* the reaction Al(N(CH3)2)(dmap)* → Al(dmap)* + N(CH3)2* on Al-terminated NiAl(100), dmap: 1-dimethylamino-2-propoxide: harmonic transition-state theory on rev-vdW-DF2 (remark: this method missed its lab check on barriers) lg(k$_{fwd}$/s⁻¹) at 200 °C 6.2, lg(k$_{fwd}$/s⁻¹) at 300 °C 7.5, lg(k$_{fwd}$/s⁻¹) at 400 °C 8.4, log10(k$_{rev}$/s⁻¹) at 300 °C, per site at unit coverages 5.6
* loss of SiH$_{3}$ from adsorbed SiH$_{3}$N(CH$_{3}$)$_{2}$, giving N(CH$_{3}$)$_{2}$* and SiH$_{3}$*, on Si-terminated CoSi$_{2}$(111) already carrying 1.8 PF$_{3}$ per nm², 1.12 nm² cell: harmonic transition-state theory on rev-vdW-DF2 (remark: this method missed its lab check on clean surfaces' barriers; a lower path may have been missed; may be too fast, as any rise to the separated fragments isn't counted) lg(k$_{fwd}$/s⁻¹) at 200 °C 8.4, lg(k$_{fwd}$/s⁻¹) at 300 °C 9.1, lg(k$_{fwd}$/s⁻¹) at 400 °C 9.5
* dissociation of adsorbed N$_{2}$H$_{4}$ into 2 adsorbed NH$_{2}$ on Mo(110) with 1.1 preadsorbed C$_{6}$H$_{6}$ per nm², 1.75 nm² cell: harmonic transition-state theory on RPBE//rev-vdW-DF2 lg(k$_{fwd}$/s⁻¹) at 200 °C 10.3, lg(k$_{fwd}$/s⁻¹) at 300 °C 10.9, lg(k$_{fwd}$/s⁻¹) at 400 °C 11.3, log10(k$_{rev}$/s⁻¹) at 300 °C, per site at unit coverages -13.6
* reaction Ru(C2H5)Cp(CO)2* + H* → RuCp(CO)2* + C2H6* on Ru(10-11): harmonic transition-state theory on rev-vdW-DF2 (remark: this method missed its lab check on barriers; the barrier may be far too high, as the path may not begin at the reactant's lowest pose) base-10 logarithm of the per-site forward rate constant in s⁻¹ at 200 °C and unit coverages -5.7, base-10 logarithm of the per-site forward rate constant in s⁻¹ at 300 °C and unit coverages -2.3, base-10 logarithm of the per-site forward rate constant in s⁻¹ at 400 °C and unit coverages 0.1, log10(k$_{rev}$/s⁻¹) at 300 °C, per site at unit coverages -9.9
* Cl loss from Al(CH$_{3}$)$_{2}$Cl* to give Al(CH$_{3}$)$_{2}$* and Cl* on the Al-terminated (110) facet of Al$_{3}$Ta already carrying 17.2 Al adatoms per nm², 1.4 nm² cell: harmonic transition-state theory on RPBE//rev-vdW-DF2 lg(k$_{fwd}$/s⁻¹) at 200 °C 9.5, lg(k$_{fwd}$/s⁻¹) at 300 °C 9.9, lg(k$_{fwd}$/s⁻¹) at 400 °C 10.3, log10(k$_{rev}$/s⁻¹) at 300 °C, per site at unit coverages 11.1, log10 of the probability of reaction per surface impingement from the gas at 300 °C -5.8
* Ir(hfac)(CO)$_{2}$* → Ir(hfac)(CO)* + CO* step on an iridium(111) surface precovered with 15.5 zinc atoms per nm², 1.61 nm² cell, hfac: hexafluoroacetylacetonate: harmonic transition-state theory on optB88-vdW//rev-vdW-DF2 (remark: the same calculation in rev-vdW-DF2 missed its lab check on clean surfaces' barriers; may be too fast, as any rise to the separated fragments isn't counted) lg(k$_{fwd}$/s⁻¹) at 200 °C -0.5, lg(k$_{fwd}$/s⁻¹) at 300 °C 1.9, lg(k$_{fwd}$/s⁻¹) at 400 °C 3.5, log10 of the probability of reaction per surface impingement from the gas at 300 °C -5.0
* reaction CH$_{3}$CH$_{2}$CH$_{2}$* → CH$_{3}$CH$_{2}$CH* + H* on Al-terminated D023-ZrAl$_{3}$(110): harmonic transition-state theory on r2SCAN+rVV10//rev-vdW-DF2 (remark: the same calculation in rev-vdW-DF2 missed its lab check on barriers) lg(k$_{fwd}$/s⁻¹) at 200 °C 0.4, lg(k$_{fwd}$/s⁻¹) at 300 °C 2.6, lg(k$_{fwd}$/s⁻¹) at 400 °C 4.1, log10(k$_{rev}$/s⁻¹) at 300 °C, per site at unit coverages 0.7
* H elimination from adsorbed cyclo[CH$_{2}$CH$_{2}$CH$_{2}$CHCH] to cyclo[CH$_{2}$CH$_{2}$CHCHCH]* and H* on the ZrSi$_{2}$(021) surface terminated by Si (axes c < a < b): harmonic transition-state theory on rev-vdW-DF2 (remark: this method missed its lab check on barriers) lg(k$_{fwd}$/s⁻¹) at 200 °C 3.1, lg(k$_{fwd}$/s⁻¹) at 300 °C 4.9, lg(k$_{fwd}$/s⁻¹) at 400 °C 6.2, log10(k$_{rev}$/s⁻¹) at 300 °C, per site at unit coverages 3.9, log10 of the probability of reaction per surface impingement from the gas at 300 °C -2.0
* bond scission in SiCl$_{3}$F* yielding SiCl$_{2}$F* + Cl* on Si-terminated HfSi(210) (axes chosen so that b < c < a): harmonic transition-state theory on RPBE//rev-vdW-DF2 (remark: the saddle is mainly another motion than the bond's breaking; the reactant is unbound in this method, so this means little) lg(k$_{fwd}$/s⁻¹) at 200 °C 8.4, lg(k$_{fwd}$/s⁻¹) at 300 °C 9.1, lg(k$_{fwd}$/s⁻¹) at 400 °C 9.6
* AlH$_{2}$* + CuI* → AlH$_{2}$I* + Cu* on Al/Cu-terminated θ-CuAl$_{2}$(101): harmonic transition-state theory on optB88-vdW//rev-vdW-DF2 (remark: the same calculation in rev-vdW-DF2 missed its lab check on barriers) base-10 logarithm of the per-site forward rate constant in s⁻¹ at 200 °C and unit coverages 9.9, base-10 logarithm of the per-site forward rate constant in s⁻¹ at 300 °C and unit coverages 10.3, base-10 logarithm of the per-site forward rate constant in s⁻¹ at 400 °C and unit coverages 10.5, log10(k$_{rev}$/s⁻¹) at 300 °C, per site at unit coverages 11.1
* dissociation of adsorbed MoF$_{6}$ into adsorbed MoF$_{5}$ and F on Mo/Si-terminated tetragonal MoSi$_{2}$(110): harmonic transition-state theory on r2SCAN+rVV10//rev-vdW-DF2 (remark: the same calculation in rev-vdW-DF2 missed its lab check on barriers; DFT didn't follow the whole path) lg(k$_{fwd}$/s⁻¹) at 200 °C 9.4, lg(k$_{fwd}$/s⁻¹) at 300 °C 10.0, lg(k$_{fwd}$/s⁻¹) at 400 °C 10.4, log10(k$_{rev}$/s⁻¹) at 300 °C, per site at unit coverages -2.7, log10 of the probability of reaction per surface impingement from the gas at 300 °C 0.0
* the reaction N2H4* → 2 NH2* on Rh(111) precovered with 1.3 (Cp) per nm², 1.57 nm² cell: harmonic transition-state theory on optB88-vdW//rev-vdW-DF2 (remark: the same calculation in rev-vdW-DF2 missed its lab check on clean surfaces' barriers) lg(k$_{fwd}$/s⁻¹) at 200 °C 11.0, lg(k$_{fwd}$/s⁻¹) at 300 °C 11.4, lg(k$_{fwd}$/s⁻¹) at 400 °C 11.7, log10(k$_{rev}$/s⁻¹) at 300 °C, per site at unit coverages -1.6
* the reaction Hf(NH3)Br* → Hf(NH2)Br* + H* on Hf/N-terminated HfN(100): harmonic transition-state theory on r2SCAN+rVV10//rev-vdW-DF2 (remark: the same calculation in rev-vdW-DF2 missed its lab check on barriers; the barrier may be too low, as DFT didn't follow the whole path) lg(k$_{fwd}$/s⁻¹) at 200 °C 9.5, lg(k$_{fwd}$/s⁻¹) at 300 °C 10.0, lg(k$_{fwd}$/s⁻¹) at 400 °C 10.3, log10(k$_{rev}$/s⁻¹) at 300 °C, per site at unit coverages -7.3
* the reaction Ni(EtCp)* → Ni* + (EtCp)* on Al-terminated Ni2Al3(10-11): harmonic transition-state theory on optB88-vdW//rev-vdW-DF2 (remark: the same calculation in rev-vdW-DF2 missed its lab check on barriers; the surface itself rearranges; DFT didn't follow the whole path) lg(k$_{fwd}$/s⁻¹) at 200 °C -5.2, lg(k$_{fwd}$/s⁻¹) at 300 °C -2.2, lg(k$_{fwd}$/s⁻¹) at 400 °C 0.0
* dissociation of adsorbed MoOBr$_{3}$ into MoBr$_{3}$* and O* on Si-terminated Mo$_{5}$Si$_{3}$(110): harmonic transition-state theory on r2SCAN+rVV10//rev-vdW-DF2 (remark: the same calculation in rev-vdW-DF2 missed its lab check on barriers) lg(k$_{fwd}$/s⁻¹) at 200 °C 10.3, lg(k$_{fwd}$/s⁻¹) at 300 °C 10.8, lg(k$_{fwd}$/s⁻¹) at 400 °C 11.1, log10(k$_{rev}$/s⁻¹) at 300 °C, per site at unit coverages -1.1
* elementary step *Al(N(CH$_{3}$)$_{2}$)2 → *Al(N(CH$_{3}$)$_{2}$) + *N(CH$_{3}$)$_{2}$ over the Al–Ru-terminated RuAl (110) facet: harmonic transition-state theory on optB88-vdW//rev-vdW-DF2 (remark: the same calculation in rev-vdW-DF2 missed its lab check on barriers) lg(k$_{fwd}$/s⁻¹) at 200 °C 8.3, lg(k$_{fwd}$/s⁻¹) at 300 °C 9.4, lg(k$_{fwd}$/s⁻¹) at 400 °C 10.2, log10(k$_{rev}$/s⁻¹) at 300 °C, per site at unit coverages 10.1
* surface reaction TaBr$_{5}$* → TaBr$_{4}$* + Br* on silicon-terminated TaSi$_{2}$(10-12) precovered with 6.5 CH$_{3}$/nm², 1.53 nm² cell: harmonic transition-state theory on optB88-vdW//rev-vdW-DF2 (remark: the same calculation in rev-vdW-DF2 missed its lab check on clean surfaces' barriers; the surface itself rearranges; the saddle has no imaginary mode on a rigid slab; the layer rearranges into a higher form than its reference, and a lower one may exist; getting through the layer probably has a higher barrier; may be too fast, as any rise to the separated fragments isn't counted) lg(k$_{fwd}$/s⁻¹) at 200 °C 4.3, lg(k$_{fwd}$/s⁻¹) at 300 °C 5.3, lg(k$_{fwd}$/s⁻¹) at 400 °C 6.1
* ScBr$_{3}$* + H* → ScBr$_{2}$* + HBr* on Al/Sc-terminated Al$_{3}$Sc(111) with 10.3 H·nm⁻² preadsorbed, 1.16 nm² cell: harmonic transition-state theory on r2SCAN+rVV10//rev-vdW-DF2 (remark: the same calculation in rev-vdW-DF2 missed its lab check on clean surfaces' barriers; the layer rearranges into a higher form than its reference, and a lower one may exist; the path's real top is probably higher; only an estimate, as no saddle converged; may be too fast, as any rise to the separated fragments isn't counted) base-10 logarithm of the per-site forward rate constant in s⁻¹ at 200 °C and unit coverages -13.2, base-10 logarithm of the per-site forward rate constant in s⁻¹ at 300 °C and unit coverages -8.4, base-10 logarithm of the per-site forward rate constant in s⁻¹ at 400 °C and unit coverages -5.1
* the reaction Si(CH3)3(N(C(CH3)(NCH3))(CH3))* → Me-amd* + Si(CH3)3* on Co(0001), Me-amd: N,N'-dimethylacetamidinate: harmonic transition-state theory on r2SCAN+rVV10//rev-vdW-DF2 (remark: the same calculation in rev-vdW-DF2 missed its lab check on barriers) lg(k$_{fwd}$/s⁻¹) at 200 °C 2.6, lg(k$_{fwd}$/s⁻¹) at 300 °C 4.4, lg(k$_{fwd}$/s⁻¹) at 400 °C 5.6, log10(k$_{rev}$/s⁻¹) at 300 °C, per site at unit coverages -3.9, log10 of the probability of reaction per surface impingement from the gas at 300 °C -2.4
* the reaction MoO2Cl2* → MoOCl2* + O* on Si-terminated Mo3Si(110) precovered with 14.8 H per nm², 1.35 nm² cell: harmonic transition-state theory on rev-vdW-DF2 (remark: this method missed its lab check on clean surfaces' barriers; the layer rearranges into a higher form than its reference, and a lower one may exist; an adsorbed state may be short-lived; a lower path, on which other bonds change too, may exist; may be too fast, as any rise to the separated fragments isn't counted) lg(k$_{fwd}$/s⁻¹) at 200 °C 3.2, lg(k$_{fwd}$/s⁻¹) at 300 °C 5.0, lg(k$_{fwd}$/s⁻¹) at 400 °C 6.2
* the reaction SiH4* → SiH3* + H* on Co/Si-terminated CoSi(100) precovered with 4.3 PF3 per nm², 1.17 nm² cell: harmonic transition-state theory on optB88-vdW//rev-vdW-DF2 (remark: the same calculation in rev-vdW-DF2 missed its lab check on clean surfaces' barriers) lg(k$_{fwd}$/s⁻¹) at 200 °C 11.6, lg(k$_{fwd}$/s⁻¹) at 300 °C 11.8, lg(k$_{fwd}$/s⁻¹) at 400 °C 12.0, log10(k$_{rev}$/s⁻¹) at 300 °C, per site at unit coverages 12.4, log10 of the reactive sticking probability at 300 °C, assuming no blocking by the layer 0.0
* elementary step Al(CH$_{3}$)$_{3}$Cl* + * → Al(CH$_{3}$)$_{2}$Cl* + CH$_{3}$* on W(110): harmonic transition-state theory on optB88-vdW//rev-vdW-DF2 (remark: the same calculation in rev-vdW-DF2 missed its lab check on barriers; a bond is so stretched that an adsorbate may be little more than its pieces) lg(k$_{fwd}$/s⁻¹) at 200 °C 12.2, lg(k$_{fwd}$/s⁻¹) at 300 °C 12.3, lg(k$_{fwd}$/s⁻¹) at 400 °C 12.3
* the reaction AlCpCl2* → AlCpCl* + Cl* on Al/Cu-terminated η2-CuAl(001) (axes b < c < a): harmonic transition-state theory on rev-vdW-DF2 (remark: this method missed its lab check on barriers) lg(k$_{fwd}$/s⁻¹) at 200 °C 9.8, lg(k$_{fwd}$/s⁻¹) at 300 °C 10.5, lg(k$_{fwd}$/s⁻¹) at 400 °C 10.9, log10(k$_{rev}$/s⁻¹) at 300 °C, per site at unit coverages 12.9, log10 of the probability of reaction per surface impingement from the gas at 300 °C 0.0
* cyclo[C(CHCH$_{2}$)CHCHCHCH](ads) → cyclo[C(CHCH)CHCHCHCH](ads) + H(ads) on Ni/Si-terminated NiSi(010), axes ordered b < a < c: harmonic transition-state theory on RPBE//rev-vdW-DF2 lg(k$_{fwd}$/s⁻¹) at 200 °C -5.0, lg(k$_{fwd}$/s⁻¹) at 300 °C -1.8, lg(k$_{fwd}$/s⁻¹) at 400 °C 0.4, log10(k$_{rev}$/s⁻¹) at 300 °C, per site at unit coverages 3.5
* H-loss step NH$_{2}$* → NH* + H* on the ScSi(010) slab (Sc/Si-terminated, bulk cell edges c < a < b): harmonic transition-state theory on rev-vdW-DF2 (remark: this method missed its lab check on barriers) lg(k$_{fwd}$/s⁻¹) at 200 °C -5.3, lg(k$_{fwd}$/s⁻¹) at 300 °C -2.0, lg(k$_{fwd}$/s⁻¹) at 400 °C 0.3, log10(k$_{rev}$/s⁻¹) at 300 °C, per site at unit coverages 1.8